At the transition-state theory on optB88-vdW//r²SCAN+rVV10 level, the reaction HfCp(OMe)3 → Hf(C5H5)(OMe)2* + OMe* (HfCp(OMe)3 = (cyclopentadienyl)trimethoxohafnium) on bare (100) face of TiN (1.16 nm² cell, gas at 10 Pa) (remark: r2SCAN+rVV10 missed its lab check on sticking probabilities; crowded by its periodic images; the product can fall back, so it assumes a further step that takes 1 s) shows a log10(r$_{net}$ / s⁻¹) per site at 150 °C, competing reactions neglected of -6.8, a log10(r$_{net}$ / s⁻¹) per site at 250 °C, competing reactions neglected of -5.3, a log10(r$_{net}$ / s⁻¹) per site at 350 °C, competing reactions neglected of -4.3 and a log10(r$_{net}$ / s⁻¹) per site at 450 °C, competing reactions neglected of -3.6.
At the transition-state theory on r²SCAN+rVV10 level, the reaction O-H* + Mo(C6H6)2 → O-Mo(C6H6)(C6H6·H)* on β-Si3N4(0001) with 6.0 OH and 6.0 NH per nm² (1.50 nm² cell, gas at 10 Pa) (remark: this method missed its lab check on sticking probabilities; a lower path may exist; a structure isn't fully relaxed; the product can fall back, so it assumes a further step that takes 1 s; the slab has a lower form) shows a log10(r$_{net}$ / s⁻¹) per site at 150 °C, competing reactions neglected of -11.9, a log10(r$_{net}$ / s⁻¹) per site at 250 °C, competing reactions neglected of -12.1, a log10(r$_{net}$ / s⁻¹) per site at 350 °C, competing reactions neglected of -12.4 and a log10(r$_{net}$ / s⁻¹) per site at 450 °C, competing reactions neglected of -12.5.
According to transition-state theory on ωB97M-V//r²SCAN+rVV10, the reaction O-H* + Ru(EtCp)2 → O-Ru(EtCp)* + EtCpH (Ru(EtCp)2 = bis(ethylcyclopentadienyl)ruthenium) at a full inhibitor layer of (dimethylamino)trimethylsilane (bound by SiMe3(NMe2) + H* → SiC3H9* + C2H7N; 2.7 per nm²), less one molecule per cell, on non-crystalline Al$_{2}$O$_{3}$ with 7.2 surface OH groups per square nanometer (1.11 nm² cell, gas at 10 Pa) (remark: not checked against measurements; an unconfirmed saddle; one patch of a glass that a learned potential made; the slab has a lower form; with estimated vibrations) has a log10(r$_{net}$ / s⁻¹) per site at 150 °C, competing reactions neglected of -28.7, a log10(r$_{net}$ / s⁻¹) per site at 250 °C, competing reactions neglected of -23.7 and a log10(r$_{net}$ / s⁻¹) per site at 350 °C, competing reactions neglected of -20.3.
At the transition-state theory on r²SCAN+rVV10 level, the reaction O-[C4H12NSi]* + MoOCl4 → O-MoCl4(O[C4H12NSi])* at a full inhibitor layer of bis(dimethylamino)dimethylsilane (bound by SiMe2(NMe2)2 + H* → SiC4H12N* + C2H7N; 2.1 per nm²), less one molecule per cell, on non-crystalline SiO$_{2}$ with 4.1 surface OH groups per square nanometer (1.45 nm² cell, gas at 10 Pa) (remark: not checked against measurements; one patch of a glass that a learned potential made; the adsorbed precursor is ionized, so this holds only at about one per cell; the product can fall back, so it assumes a further step that takes 1 s; the reference layer relaxed to a lower form; the slab has a lower form; with estimated vibrations) shows a log10(r$_{net}$ / s⁻¹) per site at 250 °C, competing reactions neglected of -15.0, a log10(r$_{net}$ / s⁻¹) per site at 400 °C, competing reactions neglected of -13.8 and a log10(r$_{net}$ / s⁻¹) per site at 550 °C, competing reactions neglected of -13.7.
At the transition-state theory on optB88-vdW//r²SCAN+rVV10 level, the reaction Mo(MeCp)(CO)2(NO) → O* + C8H7MoNO2* (Mo(MeCp)(CO)2(NO) = dicarbonyl(methylcyclopentadienyl)(nitrosyl)molybdenum) at a full inhibitor layer of acetic acid (bound by AcOH → C2H3O2* + ½ H2; 7.4 per nm²) on clean W(110) (1.48 nm² cell, gas at 10 Pa) (remark: not checked against measurements; from a constrained structure, not a true saddle; the final products' energy is unknown; the inhibitors move aside, over an unknown barrier; with estimated vibrations) shows a log10(r$_{net}$ / s⁻¹) per site at 150 °C, competing reactions neglected of -46.5, a log10(r$_{net}$ / s⁻¹) per site at 250 °C, competing reactions neglected of -38.6 and a log10(r$_{net}$ / s⁻¹) per site at 350 °C, competing reactions neglected of -33.2.
At the transition-state theory on optB88-vdW//r²SCAN+rVV10 level, the reaction O-H* + Hf(OtBu)4 → O-Hf(OtBu)3* + tBuOH (Hf(OtBu)4 = tetrakis(tert-butoxo)hafnium) at a full inhibitor layer of bis(dimethylamino)dimethylsilane (bound by SiMe2(NMe2)2 + H* → SiC4H12N* + C2H7N; 1.7 per nm²) on non-crystalline HfO$_{2}$ with 6.7 surface OH groups per square nanometer (1.19 nm² cell, gas at 10 Pa) (remark: not checked against measurements; a higher saddle may lie on the way; a surface atom is drawn up, over an unknown barrier; an unconfirmed saddle; crowded by its periodic images; one patch of a glass that a learned potential made; with estimated vibrations) shows a log10(r$_{net}$ / s⁻¹) per site at 150 °C, competing reactions neglected of -6.7, a log10(r$_{net}$ / s⁻¹) per site at 250 °C, competing reactions neglected of -5.7 and a log10(r$_{net}$ / s⁻¹) per site at 350 °C, competing reactions neglected of -5.5.
At the transition-state theory on r²SCAN+rVV10 level, the reaction HfCpCl3 → C5H4Cl3Hf* + H* (by C-H scission; HfCpCl3 = trichloro(cyclopentadienyl)hafnium) at a full inhibitor layer of acetic acid (bound by AcOH → C2H3O2* + ½ H2; 7.6 per nm²), less one molecule per cell, on clean Ru(0001) (1.57 nm² cell, gas at 10 Pa) (remark: not checked against measurements; assumes that the H is carried off; with estimated vibrations) shows a log10(r$_{net}$ / s⁻¹) per site at 150 °C, competing reactions neglected of -12.9, a log10(r$_{net}$ / s⁻¹) per site at 250 °C, competing reactions neglected of -10.8 and a log10(r$_{net}$ / s⁻¹) per site at 350 °C, competing reactions neglected of -9.4.
According to transition-state theory on r²SCAN+rVV10, the reaction O-H* + Ru(tmm)(CO)3 → O-Ru(CO)3(tmm·H)* (Ru(tmm)(CO)3 = tricarbonyl(trimethylenemethane)ruthenium) at a full inhibitor layer of bis(dimethylamino)dimethylsilane (bound by SiMe2(NMe2)2 + H* → SiC4H12N* + C2H7N; 2.3 per nm²) on hydroxylated (-111) surface of monoclinic ZrO$_{2}$, with 4.5 bridging OH groups per nm² (1.33 nm² cell, gas at 10 Pa) (remark: not checked against measurements; from a constrained structure, not a true saddle; other bonds change too; the final products' energy is unknown; the reference layer relaxed to a lower form; with estimated vibrations) has a log10(r$_{net}$ / s⁻¹) per site at 150 °C, competing reactions neglected of -47.7, a log10(r$_{net}$ / s⁻¹) per site at 250 °C, competing reactions neglected of -38.7 and a log10(r$_{net}$ / s⁻¹) per site at 350 °C, competing reactions neglected of -32.5.
At the transition-state theory on r²SCAN+rVV10 level, the reaction SiMe3(NMe2) → SiC4H12N* + CH3* (SiMe3(NMe2) = (dimethylamino)trimethylsilane) on clean Mo(110) (1.12 nm² cell, gas at 10 Pa) (remark: this method missed its lab check on sticking probabilities; the product can fall back, so it assumes a further step that takes 1 s; with estimated vibrations) shows a log10(r$_{net}$ / s⁻¹) per site at 150 °C, competing reactions neglected of 4.4, a log10(r$_{net}$ / s⁻¹) per site at 250 °C, competing reactions neglected of 4.2, a log10(r$_{net}$ / s⁻¹) per site at 350 °C, competing reactions neglected of 3.2 and a log10(r$_{net}$ / s⁻¹) per site at 450 °C, competing reactions neglected of 0.7.